| Crystal | Space group | Functional | Remark | Result |
|---|---|---|---|---|
| tetragonal Cd₃Hg₂S₄Se | #119 | GGA-PBEsol | - | isotropic shear modulus μ (Hill approximation) 16.24 GPa; Young's modulus E in the Hill approximation 44.64 GPa; C11 86.93 GPa; C12 37.82 GPa; C13 52.96 GPa; C33 69.95 GPa |
| tetragonal CrN₅Nb₂Ta₂ | #107 | MACE-MPA-0 (machine-learned potential) | not the ground state | isotropic shear modulus μ (Hill approximation) 79.82 GPa; Young's modulus E in the Hill approximation 219.1 GPa; C11 434.4 GPa; C12 322.9 GPa; C13 188.7 GPa; C33 362.9 GPa |
| tetragonal Br₄Cu₂Zn | #111 | PET-OMat-S+D3(BJ) (machine-learned potential) | - | isotropic shear modulus μ (Hill approximation) 11.43 GPa; Young's modulus E in the Hill approximation 30.54 GPa; C11 39.70 GPa; C12 25.23 GPa; C13 27.93 GPa; C33 38.50 GPa |
| monoclinic Al₂AsIn₃N₂P₂ | #6 | PET-OMAD-S (machine-learned potential) | - | isotropic shear modulus μ (Hill approximation) 36.61 GPa; Young's modulus E in the Hill approximation 96.49 GPa; highest zone-center phonon frequency of the computed cell 632.4 cm-1; energy relative to the composition-weighted average of In₃Al₂N₄As and In₃Al₂P₄As in their R3m forms 90.78 meV/atom; ν_H 0.318; H_V (empirical estimate) 5.527 GPa |